First-principles data

* low-density a-InGaZnO4 (ρ = 4.75 g/cm³), O atom (neighbours Ga at 1.85 Å (which has 4 O), Zn at 1.96 Å (4 O), In at 2.04 Å (5 O)), pristine, quenched model 4, 1 eV broadening, energies calibrated against the measured ZnO peak: r²SCAN with half a core hole (remark: such values missed their lab check; a learned potential made the glass) photon energy at which the O K-edge absorption cross section first reaches 0.25 Mb 531.51 eV, intensity-weighted mean energy of the O K-edge absorption (528–548 eV) 538.74 eV, position of the 1st of 2 absorption peaks at the O K edge 536.1 eV, energy of the 2nd of 2 maxima in the oxygen K-edge X-ray absorption spectrum 541.4 eV